First-principles data

PBEsol gives BiNb<sub>2</sub>Li<sub>3</sub>O<sub>9</sub> in P-3m1 a V/N of 13 Å^3/atom. PBEsol gives K2RbTlI4 in P2/m a Voigt–Reuss–Hill shear modulus of 5.97 GPa, a Young's modulus E in the Hill approximation of 15.57 GPa, a Poisson's ratio from the Hill-averaged bulk and shear moduli of 0.303, a polycrystalline longitudinal sound velocity of 2.257 km/s and a transverse elastic wave velocity in the polycrystal of 1.200 km/s. PBEsol predicts that ordered In<sub>0.25</sub>Ga<sub>0.25</sub>Al<sub>0.5</sub>P<sub>0.5</sub>Sb<sub>0.5</sub> in P2 (-1.2% equibiaxial strain in (001)) has a V/N of 25 Å^3/atom. PBEsol gives ordered MgS<sub>0.25</sub>Te<sub>0.75</sub> in Cm a static ε<sub>r</sub> of 8. HSE06 predicts that SnCsFBr<sub>2</sub> in P2<sub>1</sub>/m (under 3 GPa) has a cell length a of 8.252 Å, a unit cell dimension b of 4.268 Å, a c of 8.396 Å, a density of 5.063 g/cc, an average nearest-neighbour interatomic distance of 2.588 Å and a minimum distance from Br to its nearest neighbors of 2.941 Å. TPSS predicts that ordered Hf<sub>0.5</sub>Ti<sub>0.5</sub>Au in P4mm has a DOS within ~0.2 eV of E<sub>F</sub> of 0.516 states/eV per atom and a Fermi-surface average of v<sub>F</sub> of 4.366 10⁵ m/s. PBEsol gives MgSnN2 in I-42d (+2% uniaxial strain along [100], other dimensions held) a strain energy of 2.611 meV/atom and a uniaxial normal stress (compression negative) of 3.290 GPa. PBEsol predicts that AlRbS<sub>2</sub> in C2/c has a Debye temperature derived from elastic moduli of 199.3 K. MACE-MPA-0 (machine-learned potential) predicts that GaPdFeMn in F-43m has a polycrystalline longitudinal sound velocity of 4.903 km/s, a transverse elastic wave velocity in the polycrystal of 2.455 km/s and a Debye temperature derived from elastic moduli of 343.3 K. PBEsol predicts that Pt<sub>2</sub>Rb<sub>2</sub>CsFrH<sub>4</sub> in Amm2 has a m<sub>h</sub>* (harmonic average over directions) of 0.903 m₀, a Voigt–Reuss–Hill shear modulus of 6.63 GPa, a Young's modulus E in the Hill approximation of 17.53 GPa, a highest zone-center phonon frequency of the computed cell of 1976 cm^-1, an energy relative to the composition-weighted average of Fr<sub>3</sub>CsPt<sub>2</sub>H<sub>4</sub> and CsRb<sub>3</sub>Pt<sub>2</sub>H<sub>4</sub> in their Amm2 forms of 3.002 meV/atom and a Poisson's ratio from the Hill-averaged bulk and shear moduli of 0.322. r²SCAN gives Mo<sub>3</sub>Co in Immm (under uniaxial strain of -0.5% in the [001] direction) a V/N of 15 Å^3/atom. LDA gives Y<sub>2</sub>TeSeF<sub>2</sub> in C2/m (+0.5% equibiaxial strain in (010)) a strain energy of 0.523 meV/atom and a mean in-plane stress (negative in compression) of 0.761 GPa.